DFT results

With rVV10, we obtain for C$_{18}$H$_{22}$Al$_2$O$_4$Se$_2$ (P$\bar{1}$, No. 2) (at 1 GPa) a calculated min. direct gap of 3.417 eV.

Calculations on InGa$_5$P$_2$As$_4$ (Pm, No. 6) with HSE06 yield a calculated min. direct gap of 1.298 eV and a harmonic mean of the directional hole effective masses of 0.172 m_e.

Calculations on C$_{12}$H$_{12}$S$_4$ (C2/m, No. 12) (at 4.5 GPa) with rVV10 yield a calculated min. direct gap of 1.836 eV.

Calculations on Sr$_2$ZnO$_3$ (P$\bar{3}$m1, No. 164) with r2SCAN (remark: doubtful) yield a harmonic mean of the directional hole effective masses of 1.193 m_e.

Calculations on NbPt (Pm$\bar{3}$m, No. 221) with r2SCAN+rVV10 yield an electronic density of states near the Fermi level (within about 0.2 eV) of 1.444 states/eV per atom and an average v$_F$ of 4.599 10⁵ m/s.

Calculations on NiB4 (R-3m) (-1.6% biaxial strain in the (0001) plane) with r2SCAN yield a cell length a of 2.856 Å, a c of 15.11 Å, a theoretical density of 4.756 g cm⁻³, an avg. NN distance r$_{NN}$ of 1.753 Å, a minimum distance from Ni to its nearest neighbors of 2.079 Å and a first-shell Ni bond distance (max.) of 2.098 Å.

With PBEsol, we obtain for B2AsSb (Aem2) a calculated bandgap of 0.72 eV.

With MACE-MPA-0+D3(BJ) (machine-learned potential), we obtain for LiCuBi$_2$O$_2$S$_2$ (P$\bar{4}$m2, No. 115) an E$_{form}$ of -1.10 eV per atom.

Calculations on VCrFe$_4$Pt$_{18}$ (I4/mmm, No. 139) (-1.6% biaxial strain in the (001) plane) with PBEsol (remark: not the ground state) yield a cell length a of 5.373 Å, a c of 23.59 Å, a theoretical density of 18.72 g cm⁻³, an avg. NN distance r$_{NN}$ of 2.685 Å, a minimum distance from Pt to its nearest neighbors of 2.682 Å and a first-shell Pt bond distance (max.) of 2.755 Å.

With LDA, we obtain for Cs2InCrCl6 (Fm-3m) (on the lattice of Cs2InCrBr6) a net magnetization of 0.30 μB/atom.

With PBEsol, we obtain for Hf4TiMo (Amm2) (at 8 GPa) an electronic density of states near the Fermi level (within about 0.2 eV) of 1.287 states/eV per atom.

Calculations on TiAl3-type Pd$_3$In (-2% biaxial strain in the (001) plane) with r2SCAN yield an electronic density of states near the Fermi level (within about 0.2 eV) of 0.452 states/eV per atom, an average v$_F$ of 6.117 10⁵ m/s, a strain energy of 5.053 meV atom⁻¹ and an average in-plane stress (σ$_{xx}$ + σ$_{yy}$)/2 (tensile > 0) of -2.525 GPa.